Computed values

crystal & space group & system & method & remark & result \\
\hline
hafnium zirconate & Pc, no. 7 & Pt$_\text{Hf}$ defect, polar orthorhombic phase, Hf and Zr in alternate (001) planes, charge -3, spin 1/2, about C1 symmetry, nucleus: O with 2 Zr at 2.08 to 2.13 Å and 1 Hf at 2.14 Å, 2.71 Å from the atom with the most spin & r²SCAN on HSE06 geometries & this charge is never the stable one & quadrupole coupling eQVzz/h of ¹⁷O -1.35 MHz; net spin on the atom (in its Voronoi cell) 0.012 electrons \\
baddeleyite-type hafnium(IV) oxide & - & Ir$_\text{i}$ defect, charge +2, spin 1/2, about Ci symmetry, nucleus: O with 4 Hf at 2.19 to 2.28 Å, 2.64 Å from the atom with the most spin, mean of 2 alike & HSE06 hybrid DFT & the sign means little, as η is near 1 & quadrupole coupling eQVzz/h of ¹⁷O -1.68 MHz; field-gradient asymmetry η 0.93 \\
cubic yttrium sesquioxide & Ia$\bar{3}$, no. 206 & Hf$_\text{Y}$–H$_\text{i}$, charge +1, spin 1/2, on the Y site with 6 O at a mean 2.28 Å, about C1 symmetry, nucleus: O with 4 Y at 2.24 to 2.33 Å and 1 H at 2.52 Å, 2.52 Å from the atom with the most spin & r²SCAN on HSE06 geometries & this charge is never the stable one & quadrupole coupling eQVzz/h of ¹⁷O -1.11 MHz; net spin on the atom (in its Voronoi cell) 0.053 electrons \\
baddeleyite (zirconium(IV) oxide) & - & Ti$_\text{Zr}$–v$_\text{O}$, charge 0, spin 1, on the O site with 3 Zr at a mean 2.09 Å, about C1 symmetry, nucleus: O with 4 Zr at 2.13 to 2.36 Å, 4.38 Å from the atom with the most spin & r²SCAN on HSE06 geometries & - & quadrupole coupling eQVzz/h of ¹⁷O -0.91 MHz; net spin on the atom (in its Voronoi cell) 0.052 electrons \\
α-Al2O3 & R-3c & Mg on Al's site next to Zn on Al's site, charge 0, spin 1, about C1 symmetry, nucleus: O with 3 Al at 1.87 to 2.00 Å and 1 Zn at 2.05 Å, 2.63 Å from the atom with the most spin & r²SCAN on HSE06 geometries & the sign means little, as η is near 1 & quadrupole coupling eQVzz/h of ¹⁷O -2.94 MHz \\
alpha-quartz silicon(IV) oxide & - & K$_\text{i}$ defect, charge 0, spin 1/2, about C1 symmetry, nucleus: O with 2 Si at 1.60 to 1.75 Å and 1 K at 2.76 Å, 1.75 Å from the atom with the most spin & r²SCAN on HSE06 geometries & this charge is never the stable one & quadrupole coupling eQVzz/h of ¹⁷O -3.75 MHz; net spin on the atom (in its Voronoi cell) 0.131 electrons \\